Calculated properties

PBEsol run on TiIr5 [F-43m, cubic], at the lattice parameters of TiCo5 finished: Poisson's ratio (Hill) = 0.361, polycrystalline longitudinal sound velocity = 7.569 km/s, isotropic aggregate VS = 3.534 km/s, elastic Debye temperature θD = 526.6 K
PBEsol run on half-Heusler TiPtSn [F-43m, cubic] finished: Poisson's ratio (Hill) = 0.323, polycrystalline longitudinal sound velocity = 4.752 km/s, isotropic aggregate VS = 2.429 km/s, elastic Debye temperature θD = 301.3 K
r2SCAN run on CdSc2O4 [Fd-3m, cubic], P = 4 GPa finished: Poisson's ratio (Hill) = 0.352, polycrystalline longitudinal sound velocity = 7.098 km/s, isotropic aggregate VS = 3.388 km/s, elastic Debye temperature θD = 484.7 K
HSE06 run on MgSnBr6 [R-3, rhombohedral] (remark: doubtful: two programs disagree under PBEsol) finished: Poisson's ratio (Hill) = 0.224
PBEsol run on cubic Laves phase ZrMo2 finished: Poisson's ratio (Hill) = 0.365, polycrystalline longitudinal sound velocity = 5.671 km/s, isotropic aggregate VS = 2.611 km/s, elastic Debye temperature θD = 335.2 K [expt.: longitudinal speed of sound 5733 m/s (C15 Laves, polycrystal, sample with 5% Mo, 0.7% porosity, ultrasonic pulse-echo), transverse speed of sound 2762 m/s, or 2.762 km/s (C15 Laves, polycrystal, sample with 5% Mo, 0.7% porosity, ultrasonic pulse-echo)]
PBEsol run on Sr6Ga2O [Fm-3m, cubic] finished: Poisson's ratio (Hill) = 0.336
PBEsol run on YAgCuSn [F-43m] finished: Poisson's ratio (Hill) = 0.374, polycrystalline longitudinal sound velocity = 3.922 km/s, isotropic aggregate VS = 1.762 km/s, elastic Debye temperature θD = 221.3 K
PBEsol run on LuFeSi [I4/mmm, tetragonal] finished: Poisson's ratio (Hill) = 0.246, polycrystalline longitudinal sound velocity = 4.793 km/s, isotropic aggregate VS = 2.783 km/s, elastic Debye temperature θD = 363.0 K
HSE06+D3 run on fcc Rn, initially FCC finished: Poisson's ratio (Hill) = 0.269
r2SCAN run on Tl2NiCl5 [I4mm, tetragonal] (remark: doubtful) finished: Poisson's ratio (Hill) = 0.418
HSE06 run on barium boride [Pm-3m, cubic] finished: Poisson's ratio (Hill) = 0.148, polycrystalline longitudinal sound velocity = 8.801 km/s, isotropic aggregate VS = 5.654 km/s, elastic Debye temperature θD = 831.0 K [expt.: Debye temperature 824 K]
optPBE-vdW run on La3RuSn [Pm-3m] finished: Poisson's ratio (Hill) = 0.291, polycrystalline longitudinal sound velocity = 3.648 km/s, isotropic aggregate VS = 1.982 km/s, elastic Debye temperature θD = 205.7 K
r2SCAN run on HfNi4Li [F-43m, cubic] finished: Poisson's ratio (Hill) = 0.294, polycrystalline longitudinal sound velocity = 5.422 km/s, isotropic aggregate VS = 2.927 km/s, elastic Debye temperature θD = 419.7 K
r2SCAN run on MoCr4In [F-43m], on the lattice of MoCr4Al finished: Poisson's ratio (Hill) = 0.321, polycrystalline longitudinal sound velocity = 6.991 km/s, isotropic aggregate VS = 3.589 km/s, elastic Debye temperature θD = 513.5 K
HSE06 run on Ba3SrPo4 [Pm-3m] finished: Poisson's ratio (Hill) = 0.249, polycrystalline longitudinal sound velocity = 2.828 km/s, isotropic aggregate VS = 1.634 km/s, elastic Debye temperature θD = 152.1 K
r2SCAN run on WMn4Al [F-43m] (remark: doubtful) finished: Poisson's ratio (Hill) = 0.364, polycrystalline longitudinal sound velocity = 5.700 km/s, isotropic aggregate VS = 2.635 km/s, elastic Debye temperature θD = 382.2 K
PBEsol run on V6RuCo [Pm-3, cubic] finished: Poisson's ratio (Hill) = 0.306, polycrystalline longitudinal sound velocity = 7.009 km/s, isotropic aggregate VS = 3.706 km/s, elastic Debye temperature θD = 529.5 K
PBEsol run on LuCu6S8 [Fm-3m, cubic] finished: Poisson's ratio (Hill) = 0.407, polycrystalline longitudinal sound velocity = 4.747 km/s, isotropic aggregate VS = 1.877 km/s, elastic Debye temperature θD = 227.1 K
HSE06 run on NbCoCu4 [F-43m] finished: Poisson's ratio (Hill) = 0.366, polycrystalline longitudinal sound velocity = 5.242 km/s, isotropic aggregate VS = 2.412 km/s, elastic Debye temperature θD = 349.5 K
HISS run on Ba4Pd [Pm-3m], on the lattice of Ba4Ni finished: Poisson's ratio (Hill) = 0.277, polycrystalline longitudinal sound velocity = 2.605 km/s, isotropic aggregate VS = 1.446 km/s, elastic Debye temperature θD = 128.2 K
PBEsol run on Rh7Al [Fm-3m, cubic] finished: Poisson's ratio (Hill) = 0.265, polycrystalline longitudinal sound velocity = 6.440 km/s, isotropic aggregate VS = 3.640 km/s, elastic Debye temperature θD = 506.7 K
vdW-DF2 run on simple cubic barium bismuth oxide, P = 2 GPa finished: Poisson's ratio (Hill) = 0.269, polycrystalline longitudinal sound velocity = 4.968 km/s, isotropic aggregate VS = 2.793 km/s, elastic Debye temperature θD = 354.2 K
PBEsol run on PbNbO3 [Pm-3m] finished: Poisson's ratio (Hill) = 0.418
PBEsol run on TiBi [P2_13, cubic], at the lattice parameters of ZrBi finished: Poisson's ratio (Hill) = 0.298, polycrystalline longitudinal sound velocity = 3.079 km/s, isotropic aggregate VS = 1.653 km/s, elastic Debye temperature θD = 191.1 K
HSE06 run on MgSc2Fe [P4/mmm, tetragonal] finished: Poisson's ratio (Hill) = 0.191, polycrystalline longitudinal sound velocity = 6.383 km/s, isotropic aggregate VS = 3.945 km/s, elastic Debye temperature θD = 483.5 K
HSE06 run on Cs3SO4H [P-43m, cubic], at the lattice parameters of Cs3SO4F finished: Poisson's ratio (Hill) = 0.265, polycrystalline longitudinal sound velocity = 3.040 km/s, isotropic aggregate VS = 1.718 km/s, elastic Debye temperature θD = 198.4 K
r2SCAN run on half-Heusler YNiSb finished: Poisson's ratio (Hill) = 0.243, polycrystalline longitudinal sound velocity = 5.042 km/s, isotropic aggregate VS = 2.938 km/s, elastic Debye temperature θD = 350.8 K
r2SCAN run on La6C2BiSb [Fm-3m, cubic] finished: Poisson's ratio (Hill) = 0.246, polycrystalline longitudinal sound velocity = 4.136 km/s, isotropic aggregate VS = 2.401 km/s, elastic Debye temperature θD = 260.5 K
r2SCAN run on Sr3MgO4 [Pm-3m, cubic] finished: Poisson's ratio (Hill) = 0.233, polycrystalline longitudinal sound velocity = 6.432 km/s, isotropic aggregate VS = 3.796 km/s, elastic Debye temperature θD = 499.5 K
r2SCAN run on Ni6BBi2 [Fm-3m] finished: Poisson's ratio (Hill) = 0.414, polycrystalline longitudinal sound velocity = 4.073 km/s, isotropic aggregate VS = 1.558 km/s, elastic Debye temperature θD = 223.7 K
WC run on SrWF6 [Fm-3m, cubic] finished: Poisson's ratio (Hill) = 0.355
PBEsol run on LiTlGeF6 [F-43m] finished: Poisson's ratio (Hill) = 0.396